Computed values

Ge_Zr substitutional defect in amorphous Zr41Si11N48, mean over sites by PBEsol on r²SCAN geometries (remark: not checked against measurements; a learned potential made the glass; other atoms move most in some hops; some hops differ from the host atom's; sites were chosen for an easy hop of the host's atom) -> vacancy-hop activation energy relative to Zr self-diffusion (migration barrier difference minus binding energy) -1.32 eV
Na_Zr substitutional defect in amorphous Ni50Zr50, mean over sites by r2SCAN meta-GGA (remark: this method missed its lab check; a learned potential made the glass; only 1 site gave a value; sites were chosen for an easy hop of the host's atom) -> vacancy-hop activation energy relative to Zr self-diffusion (migration barrier difference minus binding energy) -0.21 eV